Computed values

At the DFT-PBEsol level, Mo2CrN (space group P63/mmc) shows a DOS within ~0.2 eV of E_F of 1.067 states/eV per atom, an electron spin polarization in an energy window around E_F of -12.35 % and a max. atomic spin moment m_s of 1.002 Bohr magnetons.
At the MS1 level, PdSn4 (space group Ccce) (ε_[100] = +2%, uniaxial) (remark: doubtful) shows a DOS within ~0.2 eV of E_F of 0.388 states/eV per atom.
According to DFT-PBEsol, Cr3B4 (space group Immm) has a DOS within ~0.2 eV of E_F of 0.644 states/eV per atom.
At the TM level, TaNb2Si2 (space group P4/mbm) (biaxial ε_∥ = +1.6%, (110) plane) shows a DOS within ~0.2 eV of E_F of 0.613 states/eV per atom.
At the DFT (LDA) level, Zr2Ti2CN3 (space group R3m) (+2.4% uniaxial strain along [0001], other dimensions held) shows a DOS within ~0.2 eV of E_F of 0.357 states/eV per atom.
At the DFT (LDA) level, Pd2Se3 (space group R-3m) (pressurized to 2 GPa) shows a DOS within ~0.2 eV of E_F of 0.529 states/eV per atom.
According to AM05, Ta4Ir3 (space group P6/mmm) (on the lattice of Ta4Co3) has a DOS within ~0.2 eV of E_F of 0.720 states/eV per atom.
According to MGGAC, Ru5Al2In (space group Cmmm) has a DOS within ~0.2 eV of E_F of 0.529 states/eV per atom, an electron spin polarization in an energy window around E_F of -4.58 % and a max. atomic spin moment m_s of 1.660 Bohr magnetons.
At the DFT (r2SCAN) level, W3Pt (space group Pm-3n) (biaxial ε_∥ = -1%, (001) plane) shows a DOS within ~0.2 eV of E_F of 0.857 states/eV per atom, an E_strain of 6.918 meV/atom and an avg. in-plane stress (+ = tension) of -7.182 GPa.
At the r2SCAN+SOC level, V2WSi6 (space group C222) (ε_[001] = +1%, uniaxial) shows a DOS within ~0.2 eV of E_F of 0.448 states/eV per atom, an E_strain of 1.783 meV/atom and a uniaxial stress σ (positive in tension) of 4.076 GPa.
According to hybrid DFT (HSE06), Cu3AsSe4 (space group Pm) (on the lattice of Cu3AsS4) has a DOS within ~0.2 eV of E_F of 0.328 states/eV per atom.
At the WC level, TiBiO3 (space group Pm-3m) shows a DOS within ~0.2 eV of E_F of 0.485 states/eV per atom.
According to DFT-PBEsol, BaNiGe3 (space group I4mm) (on the lattice of BaPtGe3) has a DOS within ~0.2 eV of E_F of 0.411 states/eV per atom.
According to DFT-PBEsol, ScHfPt4Si2 (space group Amm2) has a DOS within ~0.2 eV of E_F of 0.318 states/eV per atom, a G_VRH of 87.54 GPa, a Young's modulus E in the Hill approximation of 230.5 GPa, a Hill-averaged Poisson ratio of 0.317, a v_L (polycrystal) of 4.816 km/s and an isotropic aggregate V_S of 2.495 km/s.
According to DFT-PBEsol, Ba2IrO4 (space group I4/mmm) has a DOS within ~0.2 eV of E_F of 0.522 states/eV per atom.
According to DFT-PBEsol, CoPtNi2 (space group I-4m2) has a DOS within ~0.2 eV of E_F of 1.241 states/eV per atom, a ⟨v_F⟩ of 2.694 10⁵ m/s, an electron spin polarization in an energy window around E_F of -63.82 % and a max. atomic spin moment m_s of 1.798 Bohr magnetons.